When a neutral O vacancy (VO) (site 2 of 4) in Mg₃ZnO₄ (space group Pmm2) (+0.75% biaxial strain in the (010) plane (hexagonal {0001}), 32-atom supercell, referenced to the pure elements) is calculated with MACE-MPA-0+D3(BJ) (machine-learned potential), the defect formation energy is 5.64 eV.

We ran SCAN on a neutral Ge self-interstitial (Geᵢ) in SnGeSe₂ (space group Pmc2₁) (vs. pure elements, 32 atoms/cell) (remark: doubtful: it includes the strain energy of another functional's geometry) and found that its defect formation energy is 2.09 eV.

When neutral S on the Se site (SSe) (site 1 of 3) in In₄Se₃S (space group P3m1) (vs. pure elements, 32 atoms/cell) is calculated with PBE+D4 (remark: doubtful: it includes the strain energy of another functional's geometry), the defect formation energy is -0.25 eV.

We ran PET-OMat-S (machine-learned potential) on a neutral Sr self-interstitial (Srᵢ) in α-NaFeO2-type SrHfN₂ (vs. pure elements, 28 atoms/cell) and found that its defect formation energy is 8.41 eV.

We ran DFT (PBE) on a neutral F vacancy (VF) (site 2 of 4) in NaSb₃F₁₀ (space group P6₃) (vs. pure elements, 28 atoms/cell) and found that its defect formation energy is 4.61 eV.

We ran r2SCAN meta-GGA on a neutral Pt vacancy in PtPd2 (space group P-3m1) (24-atom cell, Pd-rich) and found that its defect formation energy is 0.97 eV.

When a neutral Mo vacancy (VMo) in a sheet of MoS₂ (biaxially strained in plane by -2.4%, supercell of 36 atoms, sulfur-rich) is calculated with DFT (PBE), the defect formation energy is 4.55 eV.

When a neutral Te vacancy (VTe) (next to 4 Zn) in CdHg₂Zn₂Te₅ (space group Imm2) (vs. pure elements, 30 atoms/cell) is calculated with MACE-MPA-0 (machine-learned potential), the defect formation energy is 2.93 eV.

We ran PET-OMAD-S (machine-learned potential) on neutral P on the In site (PIn) in In₄P₃N (space group P4̄3m) (vs. pure elements, 32 atoms/cell) and found that its defect formation energy is 1.32 eV.

We ran SevenNet-0 (machine-learned potential) on neutral Ta on the Hf site (TaHf) in HfTaNbC₃ (space group P3m1) (vs. pure elements, 24 atoms/cell) and found that its defect formation energy is 0.87 eV.

We ran PET-OMat-S (machine-learned potential) on a neutral Ga vacancy (VGa) (site 1 of 5) in Ga₅AlAs₆ (space group Pm) (vs. pure elements, 24 atoms/cell) and found that its defect formation energy is 3.04 eV.

When a neutral Al interstitial in InAl5Sb6 (space group C222) (24-atom cell, from the pure elements) is calculated with DFT (PBEsol), the defect formation energy is 2.03 eV.

When a neutral Sr vacancy in Sr2ZrSnO6 (space group I4/m) (30-atom cell, from the pure elements) is calculated with DFT (PBE), the defect formation energy is 8.69 eV.

When a neutral P vacancy (site 6 of 6) in InGaP2 (space group P3m1) (36-atom cell, from the pure elements) is calculated with MACE-MPA-0+D3(BJ) (machine-learned potential), the defect formation energy is 1.33 eV.

We ran r2SCAN meta-GGA on a neutral Cd vacancy (VCd) (next to 1 Se and 3 Te) in Cd₂SeTe (space group R3m) (vs. pure elements, 28 atoms/cell) (remark: doubtful) and found that its defect formation energy is 2.82 eV.

We ran SevenNet-l3i5 (machine-learned potential) on a neutral Hf vacancy (VHf) (site 2 of 2) in Hf₃Zr₂S₁₀ (space group P3̄m1) (vs. pure elements, 45 atoms/cell) (remark: doubtful: it includes the strain energy of another functional's geometry) and found that its defect formation energy is 7.07 eV.

We ran SevenNet-l3i5 (machine-learned potential) on a neutral Nb vacancy (VNb) in NbGe₃ (space group Pm3̄n) (Nb-rich case, periodic cell with 32 atoms) and found that its defect formation energy is 1.97 eV.

When neutral Se on the S site (SeS) in HgZnSSe (space group R3m) (vs. pure elements, 28 atoms/cell) is calculated with DFT (PBE), the defect formation energy is 0.07 eV.

When neutral W on the Ti site (WTi) in TiWN (space group P31m) (vs. pure elements, 27 atoms/cell) is calculated with DFT (PBE), the defect formation energy is 2.30 eV.

When neutral W on the Mo site (W_Mo) (site 1 of 2) in WMo₂VS₈ (space group Cm) (vs. pure elements, 24 atoms/cell) is calculated with SevenNet-l3i5 (machine-learned potential) (remark: doubtful: it includes the strain energy of another functional's geometry), the defect formation energy is 0.07 eV.

When a neutral Sb-on-Se antisite (next to 3 Sb) in BiSb3Se3Te3 (space group Cm) (30-atom cell, from the pure elements) is calculated with PBE+D3(BJ), the defect formation energy is 0.93 eV.

We ran MACE-MPA-0 (machine-learned potential) on a neutral Al vacancy (VAl) in PtInAl (space group I4̄m2) (+3.6% biaxial (001) strain, 24-atom supercell, elemental reference states) and found that its defect formation energy is 1.81 eV.

We ran PBE+D3 on neutral In on the P site (InP) (next to 3 Al and 1 In) in InAl₂P₃ (space group P3m1) (vs. pure elements, 24 atoms/cell) (remark: doubtful: it includes the strain energy of another functional's geometry) and found that its defect formation energy is 3.18 eV.

When a neutral Mo vacancy (VMo) in WMoSe₂Te₂ (space group P3m1) (vs. pure elements, 24 atoms/cell) is calculated with PBE+D3(BJ), the defect formation energy is 3.88 eV.

When a neutral Se-on-W antisite (site 1 of 4) in W4S3Se5 (space group P3m1) (36-atom cell, from the pure elements) is calculated with MACE-MPA-0+D3(BJ) (machine-learned potential), the defect formation energy is 4.19 eV.

When a neutral N vacancy (VN) in WMoN₂ (space group P6₃/mmc) (vs. pure elements, 32 atoms/cell) is calculated with r2SCAN meta-GGA, the defect formation energy is 1.71 eV.

When a neutral N vacancy (next to 4 Sc and 2 Y) in Sc4YN5 (space group C2/m) (50-atom cell, from the pure elements) is calculated with r2SCAN meta-GGA, the defect formation energy is 3.72 eV.

We ran r2SCAN meta-GGA on a neutral O vacancy (VO) in AlInO₃ (space group R3c) (vs. pure elements, 40 atoms/cell) and found that its defect formation energy is 5.33 eV.

When a neutral Hf vacancy (VHf) (site 1 of 2) in Hf₄WC₅ (space group R3̄m) (vs. pure elements, 30 atoms/cell) is calculated with r2SCAN meta-GGA (remark: doubtful: it includes the strain energy of another functional's geometry), the defect formation energy is 7.49 eV.

We ran MACE-MPA-0 (machine-learned potential) on a neutral Si vacancy (VSi) in NiSi₂ (space group Fm3̄m) (Si-rich case, periodic cell with 24 atoms) and found that its defect formation energy is 0.70 eV.

We ran PBE+D3(BJ) on a neutral Cd-on-Al antisite in ZnCdAl4O8 (space group F-43m) (28-atom cell, from the pure elements) (remark: doubtful: it includes the strain energy of another functional's geometry) and found that its defect formation energy is 7.45 eV.

We ran DFT (PBE) on a neutral Sr vacancy (VSr) in B1 SrSe (Se-rich case, periodic cell with 32 atoms) and found that its defect formation energy is 2.51 eV.